Computed values

compound & symmetry & case & theory & remark & result \\
\hline
Nb₂W₃Mo₄ & P3̄m1 & - & hybrid DFT (HSE06) & - & DOS near EF (about ±0.2 eV) 0.302 states/eV per atom \\
Zr5Ga2C3 & R-3m & - & TM & - & DOS near EF (about ±0.2 eV) 0.300 states/eV per atom \\
FeB-type MnB & - & - & optPBE-vdW & - & DOS near EF (about ±0.2 eV) 0.609 states/eV per atom; spin polarisation near the Fermi level 30.99 %; highest spin magnetic moment among all atomic sites 1.818 μ_B \\
Mg₅Zr₄ & I4/mmm & (110) biaxial strain, ε∥ = +2%, ε⊥ = 0 & hybrid DFT (HSE06) & - & DOS near EF (about ±0.2 eV) 0.469 states/eV per atom; strain energy 7.517 meV per atom; direction-averaged in-plane stress σip (positive for tension) 2.553 GPa \\
WRh₂Co & Ama2 & - & HSE12 & - & DOS near EF (about ±0.2 eV) 0.337 states/eV per atom; spin polarisation near the Fermi level 13.66 %; highest spin magnetic moment among all atomic sites 2.196 μ_B \\
VRu₃ & P6₃/mmc & under +1.8% shear between [0001] and [112̄0] & DFT (r2SCAN) & - & DOS near EF (about ±0.2 eV) 1.320 states/eV per atom; strain energy 1.414 meV per atom; shear component of the stress tensor 1.958 GPa \\
Mn₂CSb & P6₃/mmc & - & SCAN & - & DOS near EF (about ±0.2 eV) 0.446 states/eV per atom; spin polarisation near the Fermi level -18.81 %; highest spin magnetic moment among all atomic sites 2.786 μ_B \\
NpAu₂Ge₂ & I4/mmm & - & AM05 & not the ground state & DOS near EF (about ±0.2 eV) 2.225 states/eV per atom; spin polarisation near the Fermi level 88.37 %; highest spin magnetic moment among all atomic sites 3.882 μ_B \\